Compound  Space group  Case  Functional  Remark  Result
Ag2MgSiO4  I-4, #82  -  DD-RSH-CAM  -  calculated minimum vertical band gap 4.283 eV
Sc5Hf3As8  R-3m, #166  -  r2SCAN meta-GGA  -  electronic DOS in a window of about ±0.4 eV centered on the Fermi energy 0.322 states/eV per atom
In3GaAl2Sb6  Cm, #8  Cm site ordering, fraction of unlike pairs = 67%  DFT (PBEsol)  -  formation energy -0.08 eV per atom
Pd3Au4  Immm, #71  -  r2SCAN meta-GGA  doubtful: it includes the strain energy of another functional's geometry  formation energy -0.09 eV per atom